{"formula": "gas-phase protolysis Ni(tmeda)Cl2 + CH3CH(CH3)OH → Ni(CH3CH(CH3)O)(tmeda)Cl + HCl", "case": "tmeda: tetramethylethylenediamine", "xc": "PBE0-D3(BJ)//ωB97X-D3(BJ)", "remark": "the same calculation in ωB97M-V missed its lab check on transition metals' reaction enthalpies", "reaction enthalpy at 298 K [kJ/mol]": 99.9}
{"formula": "fluorinated rutile SnO2(110), with 9.3 F per nm²", "case": "reaction Sn* + 4 F* + Hdmae(g) → Sn vacancy + SnF3(dmae)(g) + HF(g) (dmae = 2-dimethylaminoethoxide) at a top Sn atom (originally bonded to 5 O and 1 F), 1.29 nm² cell", "xc": "r2SCAN+rVV10", "remark": "this method missed its lab check on which materials etch; sensitive to the slab's thickness", "overall reaction energy per atom removed [eV]": 5.06}
{"formula": "polar orthorhombic HfO₂", "sg": "Pca2₁, No. 29", "case": "pair made of Hf-site Mg and a missing O atom, charge +1, spin 1/2, on the O site with 3 Hf at a mean 2.10 Å, about C1 symmetry, nucleus: Mg with 6 O at 2.05 to 2.27 Å, part of the defect, 2.24 Å from the atom with the most spin", "xc": "PBEsol on HSE06 geometries", "remark": "this charge is never the stable one; the electron may be partly the host's own", "quadrupole coupling eQVzz/h of ²⁵Mg [MHz]": -8.16, "net spin on the atom (in its Voronoi cell) [electrons]": -0.003}
{"formula": "the reaction IrF6* → IrF5* + F* on Al/Ir-terminated IrAl(110) precovered with 3.9 Al per nm²", "case": "1.02 nm² cell", "xc": "optB88-vdW//rev-vdW-DF2", "remark": "the same calculation in rev-vdW-DF2 missed its lab check on clean surfaces' barriers; only an estimate, as no saddle converged; the top lies below the separated reactants or products", "energy of the transition state relative to the gas-phase reactant [eV]": -8.22}
{"formula": "Si₂CN₄", "sg": "Aea2, No. 41", "case": "Si-site Co", "xc": "DD-RSH-CAM", "remark": "this charge state isn't settled", "distance from the Co atom to its nearest neighbour, N (charge -1) [Å]": 1.85, "displacement of the Co atom from the lattice site (charge -1) [Å]": 0.13, "distance from the Co atom to its nearest neighbour, N (charge -2) [Å]": 1.95, "displacement of the Co atom from the lattice site (charge -2) [Å]": 0.20}
{"formula": "a-Ga-Zn-O (cation ratio Ga:Zn = 1:2)", "case": "Zn atom (bonded to 5 O at 1.95 to 2.32 Å), quenched sample no. 6, free of defects", "xc": "r2SCAN with semicore states", "remark": "such values missed their lab check; a learned potential made the glass", "quadrupole coupling C_Q of ⁶⁷Zn [MHz]": -22.3}
{"formula": "BN", "sg": "F4̄3m, No. 216", "case": "interstitial Zn, neutral point defects, number density 1·10²⁰ cm⁻³", "xc": "HSE06 (partly with r2SCAN force constants) + T-matrix and Boltzmann transport", "remark": "the same calculation in r2SCAN missed its lab check; from a small supercell, whose images affect the defect strongly", "reduction of the lattice thermal conductivity at 300 K [%]": 75, "added thermal resistivity at 300 K [m K/kW]": 3.3}
{"formula": "amorphous In-Ga-Zn oxide (In:Ga:Zn = 1:1:4)", "case": "O atom (bonded to 1 Ga and 2 Zn; 2.89 Å from the defect) at an O vacancy holding one H (charge +1; as H on metal; the missing O was bonded to 1 In, 1 Ga and 2 Zn; nearest metals Ga at 1.8 Å, Zn at 2.0 Å, In at 2.5 Å, Zn at 2.6 Å and Ga at 3.2 Å)", "xc": "r2SCAN", "remark": "not checked against measurements; a learned potential made the glass; without the cell's charged background, about 0.2 eV higher per unit of positive charge; with the core hole its sign may differ", "initial-state O 1s binding-energy shift (relative to its element's mean in the defect-free film) [eV]": 0.09, "initial-state O 1s binding-energy shift (relative to the same atom without the defect) [eV]": 0.04}
{"formula": "β-Si3N4", "sg": "P63/m", "case": "Ir on Si's site, charge +1", "xc": "r2SCAN", "distance from Ir to N (the nearest N) [Å]": 1.84, "stretching force constant between Ir and N (the nearest N) [eV/Å²]": 29.0, "distance from Ir to N (the 2nd to 3rd nearest N) [Å]": 1.93, "stretching force constant between Ir and N (the 2nd to 3rd nearest N) [eV/Å²]": 18.2, "distance from Ir to N (the 4th nearest N) [Å]": 1.97, "stretching force constant between Ir and N (the 4th nearest N) [eV/Å²]": 13.3}
{"formula": "amorphous In-Ga oxide (In:Ga = 1:5)", "case": "O atom (bonded to 1 In and 2 Ga at 1.83 to 2.07 Å), defect-free, quenched sample 3", "xc": "r2SCAN with semicore states", "remark": "such values missed their lab check; a learned potential made the glass", "quadrupole coupling C_Q of ¹⁷O [MHz]": 6.00}
{"formula": "reaction 5 Ni2Al3(s) + Ni(iPr-amd)2(g) → 11 NiAl(s) + 4 AlN(s) + 15/2 C(s) + 17/2 CH4(g)", "case": "iPr-amd: N,N'-diisopropylacetamidinate", "xc": "rev-vdW-DF2", "remark": "this method missed its lab check, putting depositions too far uphill", "electronic reaction energy [eV]": -15.51, "reaction free energy with each gas at 1 bar (200 °C) [eV]": -20.81, "reaction free energy with each gas at 1 bar (300 °C) [eV]": -21.74, "reaction free energy with each gas at 1 bar (400 °C) [eV]": -22.65}
{"formula": "Ir/Mg(0001) (single adatom, B step, triangular microfacet)", "xc": "r2SCAN+rVV10", "remark": "the adatom is metastable, as it's lower once it enters or rearranges the surface", "distance to the nearest Mg atom (at the step's foot) [Å]": 2.44, "magnitude of its Hirshfeld spin moment (at the step's foot) [μB]": 0.00}